{"formula": "Na2B2Se7", "sg": "P-1, #2", "case": "neutral V_B, 44 atoms per supercell, pure elements as reference", "xc": "vdW-DF2", "remark": "doubtful: it includes the strain energy of another functional's geometry", "formation enthalpy [eV]": 1.76}
{"formula": "W3Te4", "sg": "R-3, #148", "case": "(10-11) surface, d_slab = 14.1 Å", "xc": "PET-OMat-S (machine-learned potential)", "γ_surf [J/m²]": 0.26}
{"formula": "Mg6La2Ge3", "case": "slab cut parallel to the (10-10) plane, approximately 7 Å thick, indexed in the ordered unit cell, with Pb on the outermost Ge sites", "xc": "v2-sregTM", "workfunction [eV]": 3.82}
{"formula": "MgCdZnSe3", "sg": "Cm, #8", "case": "neutral V_Mg, 36 atoms per supercell, pure elements as reference", "xc": "r2SCAN", "formation enthalpy [eV]": 5.32}